Calculated properties

| formula | symmetry | case | functional | remark | result |
|---|---|---|---|---|---|
| Ti5ScN6 | C2/m, #12 | - | r2SCAN meta-GGA | - | bulk elastic modulus 281 GPa |
| Ag2HgP8 | P21/c | - | r2SCAN+rVV10 | - | enthalpy of formation -0.01 eV atom⁻¹ |
| AsPo2 | P21/c, #14 | - | HSE06 hybrid DFT | - | computed band gap E_g 0.26 eV |
| kolymite (Hg6Cu7) | - | - | r2SCAN meta-GGA | - | average volume per atom 16.3 Å³/atom |
| MgGeB2O6 | R-3, #148 | - | r2SCAN meta-GGA | - | density 4.10 g/cm^3; energy above the convex hull of competing phases -3 meV atom⁻¹; E_coh per atom 5.98 eV atom⁻¹ |
| BeSi2CN2(101) slab | I-4m2, #119 | - | r2SCAN+rVV10 | may be polar | surface energy γ 3.40 J/m² |
| Sc4Ga4Ti7GeNb4Sb4O48 | Cm | - | r2SCAN meta-GGA | - | net magnetic moment μ 0.00 μB per atom |
| Sr2K7Te3 | P-3m1, #164 | - | r2SCAN+rVV10 | - | bulk elastic modulus 6 GPa |
| C14 Co2Mg | - | - | r2SCAN meta-GGA | - | density 6.00 g/cm^3; E_coh per atom 3.68 eV atom⁻¹; DOS(E_F) 0.77 per eV per atom |
| La3CaTe4 | Pm-3m, #221 | - | r2SCAN+rVV10, from the optical spectrum | - | Drude plasma frequency 4.39 eV |
| SnZrO4 | Cmmm, #65 | temperature: 300, mass of: Sn, mass: 91.2 | Boltzmann equation in PET-MAD, on a structure that the potential relaxed and DFT didn't, with Sn's mass set to 91.2 | - | wave-like tunneling fraction of κ_L at 300 K from the Boltzmann transport equation with a machine learning potential and one element's atomic mass altered 1.03 %; 4ph share of the total scattering rate of heat-carrying phonons at 300 K (phonon BTE with an ML potential, mass substitution on one element) 4.8 %; phonon mean free path at 50% cumulative lattice thermal conductivity at 300 K (BTE, machine-learning potential, one element's mass changed) 52.7 nm; phonon BTE thermal conductivity in the a direction at 300 K from an ML potential with a modified mass for one atomic species 22.56 W/m-K; lattice thermal conductivity along the b axis at 300 K from the Boltzmann transport equation using a machine-learning potential with the atomic mass of one element changed 26.01 W/m-K; κ_lat,c (300 K, BTE, ML potential, mass substitution on one element) 40.46 W/m-K |
| Ni2Ag4TeO7 | C2, #5 | - | r2SCAN+U | - | shear modulus G 22 GPa; modulus of elasticity 60 GPa |
| indium monosulfide | P63/mmc, #194 | - | HSE06+D3 | - | net magnetic moment μ 0.00 μB per atom |
| CsInSb4 | Fdd2 | - | HSE06 hybrid DFT | - | computed band gap E_g 0.78 eV |
| V3B2 | P4/mbm, #127 | - | r2SCAN, from the Fermi surface | - | directionally averaged Drude plasma energy 4.01 eV |
| HfRhBi | F-43m | - | r2SCAN+rVV10 | - | average volume per atom 21.4 Å³/atom |